Computed values

r2SCAN+rVV10 run on polar orthorhombic (Pca21) Hf0.5Zr0.5O2 with Ga on 6.25% of the cation sites and compensating vacancies on 1.56% of the O sites, (111) film at -1% biaxial strain, one quasi-random Hf15Zr15Ga2O63 cell, uniform polarization reversal through the tetragonal structure (remark: the tetragonal structure is distorted) finished: mean anion displacement relative to the cations = 0.485 angstrom, effective anion charge averaged over the switching path = -1.96 e
rev-vdW-DF2 run on single Pt atom on freestanding pristine monolayer 1H-NbS2 (remark: the same calculation in r2SCAN+rVV10 missed its lab check) finished: binding energy at the global-minimum site with respect to the free atom, positive if bound = 4.40 eV, energy of the transition state for crossing the sheet, with the free atom as zero = -2.17 eV, energy of the Pt atom at its global minimum site, bulk Pt as reference = 1.51 eV, energy relative to bulk Pt at the transition state for passing through = 3.73 eV
ωB97M-V//r2SCAN+rVV10 run on amorphous HfO2 (6.7 OH/nm²), etch step *Hf + *OH + HF(g) + H2O(g) → *Hf-F + H2O(g) + H2O(g) (HF turning OH into H2O, with H2O as the proton's relay), simulation cell with a 1.19 nm² cross-section parallel to the surface (remark: not checked against measurements; one patch of a glass that a learned potential made) finished: coadsorption energy of the two molecules before reaction (negative = bound) = -1.60 eV, energy of the separated products relative to the separated reactants = -0.54 eV, reaction energy ΔE = E(separated products) − E(separated reactants), best site found = -0.73 eV, ΔE from separated reactants to adsorbed products, prior to desorption = -1.68 eV
DFT-PBEsol run on Y-doped m-Hf0.5Zr0.5O2 (P21/c), 6.25 cat% Y, with 1.56% compensating O vacancies, coherent with the (001) plane of the polar phase at -1% biaxial strain, in its own most stable orientation, one SQS supercell (Hf15Zr15Y2O63) (remark: not checked against measurements) finished: energy above the polar Pca2_1 film = -32.2 meV per formula unit
r2SCAN+rVV10 run on 2×1-reconstructed Si0.5Ge0.5(100) surface, one F per dimer atom, etch step (*Ge)SiF3 + *Ge-F → *Ge + *Ge + SiF4(g) (SiF4 leaving, with a neighbour's F; once the site has reacted with 2 F2), one Si at the site coordinated before the step to F at 1.56, 1.59 and 1.59 Å and Ge at 2.36 Å, 1.22 nm² simulation cell (remark: one random arrangement of the alloy) finished: silicon-fluorine distance in the transition-state geometry, for the bond that forms = 1.71 angstrom, r(Ge-F) at the TS, bond broken = 2.08 angstrom, r(Si-Ge) at the TS, bond broken = 2.66 angstrom, lower bound for the TS imaginary mode (magnitude) = 66 cm-1
DFT-r2SCAN run on Y,F-codoped polar orthorhombic ZrO2 (Pca2₁) with Y on 6.25% of cation sites and F on 3.12% of anion sites, fully relaxed, single Zr30Y2O62F2 SQS (remark: not checked against measurements) finished: a-axis length = 5.303 angstrom, unit-cell parameter b = 5.089 angstrom, cell parameter c = 5.123 angstrom
optB88-vdW//rev-vdW-DF2 run on CH2* dissociation to CH* + H* on Si-terminated IrSi(011) (cell axes ordered b < a < c) (remark: not checked against measurements) finished: energy change of the surface reaction, each species adsorbed on its own = 0.79 eV
DFT-r2SCAN run on In-Ga-Zn oxide (amorphous, 2:2:1 metal atomic ratio), O atom (bonded to 2 In and 1 Ga at 1.88 to 2.18 Å), quenched sample no. 1, free of defects (remark: such values missed their lab check; a learned potential made the glass) finished: ¹⁷O C_Q = 4.98 MHz, asymmetry parameter of the nuclear quadrupole interaction = 0.60
B3LYP-D4/C-PCM with no outer waters run on [Zn(C5H7O2)(H2O)4]+ in water, octahedral, singlet, ligand bound by 2 carbonyl O; ligand, in any protonation state: acetylacetonate finished: O–H bond length of the H with the most positive partial charge = 0.971 angstrom, zero-point vibrational energy = 545.4 kJ mol⁻¹, number of atoms directly bonded to the zinc atom = 6
PBEsol ΔSCF on r2SCAN+rVV10 geometries run on amorphous SiO2 with a surface OH density of 4.1 nm⁻², O atom (in C3H7AlO; bonded to C and Al; accepting an H bond from O) of the adsorbed product of the step O-H* + O-AlMe(OiPr)* → (O)2Al(OiPr)* + CH4 (earlier: AlMe2(OiPr) monomer binds at O-H and loses Me as CH4), surface coverage 0.69 nm⁻² (remark: its lab check passed, but had no case like this; one small patch, and a learned potential made the glass; the surface is metastable, as it has a lower form; the product may have lower forms) finished: O 1s core-level binding energy (CLBE, from the surface's pre-adsorption vacuum level, aligned to one measured peak) = 537.61 eV, O 1s chemical shift referenced to the substrate's own O 1s line = -0.56 eV
r2SCAN + a Boltzmann size-effect model run on SrAg2Ge2 (I4/mmm), (001) surface orientation, [100] transport direction, no grain boundaries, purely diffuse surface scattering (remark: not checked against measurements; its bulk resistivity comes from a calculation that missed its lab check) finished: resistivity at 295 K for a film thickness of 5 nm = 33.5 μΩ cm, resistivity at 295 K for a film thickness of 10 nm = 25.3 μΩ cm, resistivity at 295 K for a film thickness of 20 nm = 20.5 μΩ cm
ωB97X-D3(BJ) run on transition state for the gas-phase ligand-exchange reaction GeH4 + SiH3N(CH3)2 → GeH3N(CH3)2 + SiH4, reaction path with 2S+1 = 1 finished: Si-H distance (forming bond) = 1.78 angstrom, Mayer bond order of the forming Si-H bond = 0.45
DFT-r2SCAN run on Al-site Si at the commensurate Al3Sc(111)/TiN(111) heterointerface, N-terminated on the TiN side, 0.87 nm² of interface per solute atom, surface cell ratio 1:4, relative rotation 0°, residual TiN strain -3.4% / -3.4% (remark: not checked against measurements; an idealized interface, with no sites tried inside the TiN; the conductor would break within itself first) finished: free surface segregation energy, bulk Al3Sc substitutional site → Al3Sc fracture surface (negative when surface-bound) = -0.57 eV
RPBE on rescaled PBEsol geometries run on CoSi2, A-type step on the (111) surface, fluorite structure, unreconstructed, full Si-Co-Si trilayer termination, stoichiometric single-layer step on vicinal (113), terrace width 5.4 Å, second most stable edge in PBEsol at midpoint chemical potentials, lowest-coordinated edge atom 5-fold Si (remark: the same calculation in r2SCAN+rVV10 missed its lab check) finished: step energy per repeat unit along the edge = 1001 meV, step formation energy β per unit length = 263.0 meV/Å
ωB97M-V/SMD//B3LYP-D4 run on aqueous Y(OH)2(H2O)-OY(OH)2(H2O) + F⁻ reaction (Y–O cleavage, Y2O3 cluster model), extra explicit waters: 3, etchant: 1 M, path: new group binds to the metal first (remark: this method missed its lab check; includes the metal's uptake of water; the metal may hold too few waters; forms with a further bridge, which can be much lower, were left out) finished: reactant-complex free energy at 25 °C, referenced to the free reactants = -54.8 kJ mol⁻¹, G(TS1) − G(separated reactants) for Y–F formation at 25 °C = -10.3 kJ mol⁻¹, G_rel of the intermediate after coordination of a new non-water ligand to the metal and before bond cleavage (25 °C, reference: separated reactants) = -77.5 kJ mol⁻¹, Gibbs free energy of TS2 (Y–O bond cleavage) relative to the separated reactants at 25 °C = -8.0 kJ mol⁻¹, relative Gibbs energy of the post-reaction complex (25 °C, separated reactants as zero) = -8.4 kJ mol⁻¹
HSE06 on r2SCAN geometries run on low-density amorphous structure of InGaZnO4 at 5.53 grams per cubic centimetre, O atom (bonded to 3 In and 1 Ga; 3.01 Å from the defect) at interstitial H (charge +1; as a hydroxyl; nearest metals Ga at 2.3 Å, In at 2.8 Å, In at 2.9 Å, In at 3.2 Å and In at 3.3 Å) (remark: such values missed their lab check; a learned potential made the glass) finished: ¹⁷O C_Q = 2.95 MHz